DFT results

crystal  symmetry  case  theory  net spin within the atom's Voronoi cell [electrons]
β-Si3N4  P6_3/m, no. 176  Hf incorporated on the Si sublattice, charge -1, spin 1/2, about Cs symmetry, nucleus: Si with 4 N at 1.67 to 1.77 Å, 2.95 Å from the atom with the most spin  PBEsol on HSE06 geometries  0.014